Computed values

IrThGe3 (I4mm, no. 107) was studied in r2SCAN, where its net spin moment equals 0.00 μB per atom.